formula	symmetry	case	method	result
NaScRuH6	F-43m	on the lattice of NaYRuH6	TM	theoretical smallest direct gap 2.527 eV
Ni4AlGe3	Im-3m, no. 229	-	hybrid DFT (HSE06)	formation energy -0.25 eV per atom